Simulation summary

Calculations on Ta3WC4 in Pm-3m with PET-MAD-S 1.6 (machine-learned potential) yield a bulk elastic modulus of 285 GPa.
With DFT (r2SCAN), we obtain for TaAu6Ni2 in C2/m a formation energy per atom of 0.0 eV per atom.
Calculations on trigonal ScBaP$_{2}$O$_{8}$ in P-3m1 with vdW-DF-cx yield an average DOS within approximately ±0.4 eV of the Fermi level of 0.652 states/eV per atom.
With DFT (PBEsol), we obtain for monoclinic Zn$_{2}$CaCs$_{2}$S$_{4}$ in C2/m (+1% strain applied along the [010] axis) a directional harmonic mean hole mass ⟨1/m$_{h}$*⟩⁻¹ of 0.776 m_0, a strain energy of 0.473 meV per atom and a σ (uniaxial, tension positive) of 0.588 GPa.